[r2SCAN+rVV10] Si0.5Ge0.5(100)-(2×1), with one H on each dimer atom, etch step (*Ge)2(*SiH)GeH + HCl(g) → (*Ge)2GeHCl + *SiH2 (HCl breaking the Ge-Si dimer bond), 1.22 nm² cell (remark: one random arrangement of the alloy): ΔE_ZPE for the barrier measured from the adsorbed state = -0.05 eV, ΔZPE‡ (separated reactants → TS) = -0.03 eV, zero-point correction to the adsorption energy before reaction = 0.01 eV, difference in zero-point vibrational energy between the product and the separated reactants = 0.06 eV
[HSE06 on r2SCAN geometries] amorphous phase of In-Ga-Zn-O with 1:1:2 cation stoichiometry, Ga atom (with a share of the trapped electrons; neighbours O at 1.84, 1.89 and 1.98 Å; nearest metal Zn at 2.45 Å; 2.1 Å from the defect) at an O vacancy (charge 0; the missing O was bonded to 1 In, 1 Ga and 2 Zn; nearest metals Zn at 1.8 Å, Ga at 2.1 Å, In at 2.5 Å, Zn at 2.6 Å and Zn at 2.9 Å) (remark: such values missed their lab check; a learned potential made the glass): ⁷¹Ga quadrupolar coupling constant C_Q = -23.6 MHz, EFG asymmetry parameter η = 0.73
[HSE] monoclinic ZrO₂, Ru at the Zr position (Ru_Zr), N↑ − N↓ equivalent to 2 μB at q = +2 and 3 μB at q = +1 (remark: the spin is unsure): mass-weighted displacement ΔQ between charge states +2 and +1 = 4.10 amu^½ Å, largest atomic displacement between the +2 and +1 charge states = 0.48 Å
[transition-state theory on ωB97M(2)//PBE0-D3(BJ) with Lindemann falloff] gas-phase reaction CH2NH → HCN + H2 (remark: the same calculation in ωB97M-V missed its lab check on main-group rates): log10(k/s⁻¹) at 300 °C and 100 Pa N₂ = -24.4
[r2SCAN+rVV10//rev-vdW-DF2] CCC* on Al-terminated RuAl(100) (remark: the same calculation in rev-vdW-DF2 missed its lab check): formation energy relative to CH₄(g) and H₂(g) = 7.14 eV
[r²SCAN] zirconium vacancy on the Si/Zr-terminated (001) face of ZrSi in the CrB structure, ideal bulk termination (remark: not checked against measurements; uses lower magnetic states in which it wasn't relaxed; this ideal face wouldn't be stable in equilibrium): ν_0 along [100] from the Vineyard formula = 23 THz, abs(ν‡), imaginary mode at the transition state, along [100] = 2.7 THz
[r²SCAN] cubic RhAl (Pm3̄m), substitutional Pd on the Al sublattice at an anti-phase boundary on (110), R = 1/2[11̄1], after in-plane sliding away from the ideal structure: Bader charge of Pd at the site nearest the fault plane = -0.57 e, nearest-neighbour distance of Pd at the site closest to the fault plane = 2.592 Å, Q_Bader(Pd), far from the fault = -0.39 e, nearest-neighbor distance of Pd far from the fault = 2.66 Å, relaxation volume far from the fault = 2.9 Å³
[r²SCAN] low-density amorphous InGaZnO₄ (5.24 g/cm³), In atom (bonded to 5 O; 3.91 Å from the defect) at interstitial H (charge -1; as H on metal; nearest metals Zn at 1.8 Å, In at 1.9 Å, In at 2.8 Å, Ga at 2.8 Å and In at 3.1 Å) (remark: not checked against measurements; a learned potential made the glass; usually not the lowest form at this charge; without the cell's charged background, about 0.2 eV higher per unit of positive charge; with the core hole its sign may differ): In 1s XPS binding energy shift (initial-state approximation) referenced to the mean of all In sites in the defect-free film = 0.00 eV, initial-state In 1s core-level binding energy shift relative to the same atom in the defect-free structure = 0.11 eV
[rev-vdW-DF2] reaction Mo(PhEt)* → Mo(cyclo[C(CHCH3)CHCHCHCHCH])* + H* on Mo(111), PhEt: ethylbenzene: r(C···H) of the scissile bond in the transition structure = 1.48 Å, ν‡ (magnitude of the imaginary frequency, fixed slab) = 610 cm⁻¹, net Bader charge on the adsorbate in the activated complex = -1.05 e, ZPE(TS) − ZPE(reactant state) = -0.24 eV
[PBE0-D3(BJ)//ωB97X-D3(BJ)] gaseous ZrCp(NMe2), name: (cyclopentadienyl)(dimethylamido)zirconium (remark: not checked against measurements): first vertical ionization energy = 5.53 eV, adiabatic ionisation potential (AIP) for forming the rearranged cation = 5.19 eV, vertical electron affinity = 0.25 eV
[LAK on r2SCAN geometries] amorphous In-Ga mixed oxide with a molar In-to-Ga ratio of 1:2, H atom (neighbours Ga at 1.55 Å (which has 3 O); nearest O at 2.55 and 2.68 Å) at interstitial H (charge -1; as H on metal; nearest metals Ga at 1.5 Å, In at 3.0 Å, In at 3.0 Å, Ga at 3.1 Å and Ga at 3.2 Å) (remark: such values missed their lab check, which had only other elements; a learned potential made the glass; usually not the lowest form at this charge): ²H quadrupole coupling constant C_Q = 0.085 MHz, EFG asymmetry parameter η = 0.03
[BEEF-vdW on rev-vdW-DF2 geometries] bare W(110), ordered monolayer of the carboxylic acid C12H24O3 (R-COOH → RCOO* + ½ H2, R = 11-hydroxyundecyl), 3.54 molecules per nm², 1 per cell (remark: this kind of calculation missed its lab check; such changes were mostly too negative; a carboxylate has bent over, and binds through its carbon too): work function shift ΔΦ on coating = -1.60 eV